DFT results

We ran r²SCAN on the neutral V_Sb defect in CsK₂Cu₃Sb₂ (space group R-3m, No. 166) (32 atoms per supercell) (remark: doubtful: the moment doesn't fit the electron count, so bands are partly filled on this k-mesh) and found that its total spin moment per cell is 0.720 μB and its maximum site-projected spin moment is 0.022 μB.

We ran r²SCAN on N substituting for O (3-fold site) in MgMoO4 (space group Cmcm) (1 in 24) and found that its total spin moment per cell is 1 μB and its maximum site-projected spin moment is 0.644 μB.

When the O_F defect in Rb₂OsF₂Br₄ (space group C2/m, No. 12) (1/8 substitution) is calculated with r²SCAN+D3(BJ)-ATM, the total spin moment per cell is 7 μB and the maximum site-projected spin moment is 1.135 μB.

We ran PBEsol on the Ru_Rh defect in RhFeNi₂O₆ (space group R3, No. 146) (1/4 substitution) and found that its total spin moment per cell is 11.06 μB and its maximum site-projected spin moment is 1.442 μB.

When the Mg_Ga defect in InGa₂As₂Sb (space group I-4m2, No. 119) (1/10 substitution) is calculated with r²SCAN+D3(BJ) (remark: doubtful), the total spin moment per cell is 0.250 μB and the maximum site-projected spin moment is 0.032 μB.

When Fe substituting for Pd (site 2 of 3) in vysotskite (PdS) (space group P42/m) (1 in 16) is calculated with HSE06 (remark: doubtful), the total spin moment per cell is 2 μB.

When the Re_Ga defect in InGaO₃ II (Re doping level: 25%) is calculated with PBEsol+SOC (remark: doubtful), the total spin moment per cell is 0.377 μB, the maximum site-projected spin moment is 0.307 μB and the magnitude of the largest atomic orbital magnetic moment is 0.164 μB.

We ran r²SCAN on the neutral V_Si defect in SrCaSi (space group F-43m, No. 216) (24 atoms per supercell) (remark: doubtful) and found that its total spin moment per cell is 0.500 μB and its maximum site-projected spin moment is 0.014 μB.

When a neutral As vacancy in AlB3P3As (space group Pm) (32-atom cell) is calculated with PBEsol (remark: doubtful: the moment doesn't fit the electron count, so bands are partly filled on this k-mesh), the total spin moment per cell is 0.851 μB and the maximum site-projected spin moment is 0.212 μB.

We ran WC on the Nb_Ta defect in CuTa₂O₆ (space group Imm2, No. 44) (1/8 substitution) and found that its total spin moment per cell is 1.901 μB and its maximum site-projected spin moment is 0.503 μB.

We ran DD-RSH-CAM on a neutral Cl vacancy in vacancy-ordered double perovskite K2TiCl6 (space group Fm-3m) (36-atom cell) and found that its total spin moment per cell is 1 μB and its maximum site-projected spin moment is 0.841 μB.

We ran r²SCAN+rVV10 on the Ca_Na defect in NaH₂I (space group P2₁/m, No. 11) (Ca doping level: 25%) and found that its total spin moment per cell is 0.998 μB and its maximum site-projected spin moment is 0.269 μB.

When the neutral V_Rb defect (site 3 of 3) in ordered Rb₁.₅K₀.₅CuP (space group Pm, No. 6) (32 atoms per supercell) is calculated with PBEsol (remark: doubtful), the total spin moment per cell is 0.244 μB and the maximum site-projected spin moment is 0.026 μB.

We ran HSE06 on the In_Cd defect in CdSnZn₂Te₄ (space group I-4, No. 82) (1/4 substitution) (remark: doubtful) and found that its total spin moment per cell is 0.500 μB and its maximum site-projected spin moment is 0.131 μB.

We ran r²SCAN on the S_F defect (site 2 of 3) in FrY₂F₇ (space group Cmmm, No. 65) (1/21 substitution) and found that its total spin moment per cell is 1 μB and its maximum site-projected spin moment is 0.764 μB.

We ran PBEsol+SOC on N substituting for O (site 3 of 3) in LiMgInO3 (space group Imm2) (1 in 15) and found that its total spin moment per cell is 0.999 μB, its maximum site-projected spin moment is 0.512 μB and its magnitude of the largest atomic orbital magnetic moment is 0.008 μB.

When the As_O defect in Ba₂ZrSnO₆ (space group Fm-3m, No. 225) (1/24 substitution) is calculated with r²SCAN+D3(BJ), the total spin moment per cell is 1 μB and the maximum site-projected spin moment is 0.364 μB.

When the Au_Zn defect (site 2 of 2) in ScZn₂BiO₆ (space group R3, No. 146) (1/8 substitution) is calculated with r²SCAN+D3(BJ), the total spin moment per cell is 1 μB and the maximum site-projected spin moment is 0.472 μB.

When the As_Zn defect in Zn₂SiO₄ (space group I-42d, No. 122) (1/8 substitution) is calculated with r²SCAN (remark: doubtful: the cell isn't fully relaxed), the total spin moment per cell is 1 μB and the maximum site-projected spin moment is 0.258 μB.

When the neutral Bᵢ defect in Nb₂VPd₉ (space group P4/mmm, No. 123) (24 atoms per supercell) is calculated with r²SCAN, the total spin moment per cell is 7.421 μB.

We ran optB88-vdW on the neutral V_Ga defect in CsGaBr₄ (space group Pnma, No. 62) (24 atoms per supercell) and found that its total spin moment per cell is 1.002 μB and its maximum site-projected spin moment is 0.352 μB.

When Cl substituting for O (3-fold site) in EuTaO4 (space group C2/c) (1 in 16) is calculated with HSEsol, the total spin moment per cell is 25 μB and the maximum site-projected spin moment is 6.229 μB.

When a neutral Al vacancy (site 1 of 2) in YInAl2N4 (space group I-4) (40-atom cell) is calculated with PBEsol+SOC, the total spin moment per cell is 2.999 μB, the maximum site-projected spin moment is 0.404 μB and the magnitude of the largest atomic orbital magnetic moment is 0.001 μB.

When the neutral V_Al defect in Al₂Si₂O₇ (space group P2₁/c, No. 14) (44 atoms per supercell) is calculated with PBEsol, the total spin moment per cell is 3 μB and the maximum site-projected spin moment is 0.601 μB.